Simulation summary

[r²SCAN] Ag6Mo2O7F3Cl in P3m1, trigonal, S_O center (site 2 of 3), site fraction 1/14: lattice constant a = 7.498 Å, lattice constant c = 5.966 Å, average distance from the dopant atom to the nearest neighboring atom = 2.283 Å, relative variation of the volume per atom = 2.512 %
[HSE] HfSnGe2O8 in Cmmm, orthorhombic: lattice constant a = 6.467 Å, cell parameter along the b axis = 6.582 Å, lattice constant c = 6.079 Å, density = 7.322 g/cm3, mean nearest-neighbour (NN) spacing = 1.923 Å, closest atom–atom distance = 1.872 Å
[r²SCAN] Ta4Cr3C7 in R3, rhombohedral, F_C center (site 3 of 3), F doping level: 14.3%: lattice constant a = 8.195 Å, lattice constant c = 7.746 Å, ⟨dNN⟩ (dopant site, 6-fold coordination) = 2.427 Å, relative variation of the volume per atom = 2.664 %
[r²SCAN] NaCl-type zinc sulfide: lattice constant a = 5.062 Å, density = 4.989 g/cm3, mean nearest-neighbour (NN) spacing = 2.531 Å, avg. distance from Zn to its 6 NNs = 2.531 Å; vs observed: ZnS (phase not stated): density 4.079 g/cm³ (300 K)